Calculated properties

We ran r2SCAN meta-GGA on a v_C^{0} center in Pr2Mo2C3 (space group P21/c) (carbon-rich environment) and found that its E_form is 1.96 eV.
When a (100)-oriented cubic nickel monoxide surface is calculated with r2SCAN+U, the cation-site H2O adsorption energy is -0.61 eV, the cation-site NH3 adsorption energy is -0.74 eV and the cation-site adsorption energy of H2O relative to that of NH3 is 0.13 eV.
When SnNb(PO4)3 (space group R3c) is calculated with r2SCANh, the net magnetization is 0.00 μB/atom.
When HfZr4N5 (space group I4/m) (ion: H, by: interstitial, directions: 1) is calculated with a learned potential (on structures that it relaxed and DFT didn't), the Em (H_i, lowest-barrier path, MLIP) is 1.40 eV.
When La18Mn8AuSb36 (space group C2) is calculated with r2SCAN meta-GGA, the density ρ is 6.72 g/cc, the energy relative to competing phases is 31 meV per atom, the E_coh per atom is 3.96 eV/atom and the D(EF) is 0.22 per eV per atom.
We ran HSE06 hybrid DFT on GdHCl2 (space group P63/mmc) and found that its calculated energy gap is 5.34 eV.
When monoclinic UFeGe is calculated with r2SCAN meta-GGA, the shear modulus of elasticity is 59 GPa and the elastic modulus is 147 GPa.
We ran r2SCAN meta-GGA on pyrochlore Dy2Zr2O7 and found that its atomic volume is 13.1 Å³ per atom.
When Hf2GeO6 (space group C2/m) is calculated with r2SCAN+U, the net magnetization is 0.00 μB/atom.
We ran r2SCAN meta-GGA on a (01-2)-oriented Hf14ZrNbO32 surface (space group P1) (remark: may be polar) and found that its surface energy γ is 1.53 J/m².
When Ca7Ag16HgTe16 (space group C2/m) is calculated with HSEsol, the calculated energy gap is 0.68 eV.
When lutetium metaphosphate (space group Cc) is calculated with HSE06 hybrid DFT, the calculated energy gap is 7.64 eV.
We ran r2SCAN meta-GGA on Ca3BiMn4O12 (space group Pm) and found that its ΔEf is -2.39 eV/atom.
When SrAu2P4 (space group Fddd) is calculated with r2SCAN meta-GGA, the atomic volume is 22.3 Å³ per atom.
We ran r2SCAN+rVV10 on a v_N^{0} center in Pr2CrN3 (space group Immm) (nitrogen-rich environment) and found that its E_form is 0.36 eV.
When CdPd7Se16O40 (space group P-1) is calculated with HSE06+D3, the atomic volume is 14.4 Å³ per atom.
We ran r2SCAN meta-GGA on Co3Ir2 (space group C2/m) and found that its Wulff shape elongation is 1.04, its equilibrium crystal shape (ECS) flatness is 1.03, its ⟨γ⟩_Wulff is 2.239 J/m², its energy of formation for a particle 5 nanometres in size is 0.295 eV/atom and its Wadell sphericity of the Wulff polyhedron is 0.92.
When Mo3S4 (R-3) is measured, the density is 5.2 g/cm³ (X-ray density from lattice parameters). When Chevrel-phase Mo3S4 is calculated with r2SCAN meta-GGA, the density ρ is 5.11 g/cc, the energy relative to competing phases is 51 meV per atom, the E_coh per atom is 4.87 eV/atom and the D(EF) is 0.57 per eV per atom.
When a (111)-oriented Ca16CoSi7O32 surface (space group P1) is calculated with r2SCAN meta-GGA, the surface energy γ is 0.95 J/m².
When a (110)-oriented CuCd2InSe4 surface (space group Cm) is calculated with r2SCAN+rVV10, the surface energy γ is 0.50 J/m².
When CsI4 (space group P21/c) is calculated with G0W0@r2SCAN (with r2SCAN's spin-orbit coupling added), the calculated spin-orbit-corrected G0W0 minimum direct gap is 3.03 eV and the calculated difference between the direct and fundamental band gaps (G0W0+SOC) is 0.02 eV.
When a P_i center in MnP-type iridium monosilicide is calculated with r2SCAN meta-GGA, the change in total cell magnetisation on addition of one phosphorus atom is 0.00 Bohr magnetons.
When GdThSb2 (space group R-3m) is calculated with r2SCAN+rVV10, the average energy of a set of vacancies is 2.25 eV.
When a (100)-oriented In3PSe2S surface (space group Cm) is calculated with r2SCAN+rVV10, the surface energy γ is 0.56 J/m².